crystal  symmetry  case  theory  result
IrCoSi2  No. 4  -  PET-OMat-S (machine-learned potential)  bulk modulus B0 234 GPa
ScGaN2  No. 123  [110] axis strained by +1.6%, remaining dimensions unchanged  GGA-PBE  strain energy 2.684 meV atom⁻¹; uniaxial stress σ (positive in tension) 4.832 GPa
zirconium tetrachloride  No. 13  +2.4% equibiaxial strain in (010), other strain components zero  HSE06@PBE  computed minimum direct band gap 5.274 eV
FeCoB2  No. 119  under uniaxial strain of +0.5% in the [100] direction  GGA-PBEsol  mean density of states in a window of roughly ±0.2 eV centred on EF 0.564 states/eV per atom; spin polarization around the Fermi energy -43.58 %; highest spin magnetic moment among all atomic sites 1.483 μ_B; strain energy 0.198 meV atom⁻¹; uniaxial stress σ (positive in tension) 1.575 GPa
Ni3Sn2In2  No. 12  -  optB88-vdW  mean density of states in a window of roughly ±0.2 eV centred on EF 0.484 states/eV per atom
TaWCo4  No. 164  -  GGA-PBE  total magnetic moment per atom 0.00 μ_B/atom
tin monoxide  -  2D sheet  DFT-LDA  ionisation energy 5.64 eV
B27 titanium monosilicide  -  under uniaxial strain of -1.6% in the [010] direction  PET-OMat-S (machine-learned potential)  volume 14.9 A^3/atom